DFT results

When a surface Hf atom (bonded to 6 O, and to O and C of the adsorbate; 0.9 Å below the adsorbate-free surface's top heavy atom) beside intact adsorbed CO2 on clean monoclinic HfO2(-111) surface (coverage 0.76 per nm²) is calculated with PBEsol ΔSCF on r2SCAN+rVV10 geometries (remark: its lab check passed, but had no case like this; less sure for a transition metal in a compound), the core-level Hf 4f7/2 binding-energy shift (relative to the substrate's own line) is 0.29 eV.